Calculated properties

We ran r²SCAN+rVV10 on Sr4SSe3 (Cmmm) and found that its volume per atom is 29.7 Å³/atom. We ran PBEsol on CoIr4Fe3 (I4/mmm) and found that its volume per atom is 12.4 Å³/atom.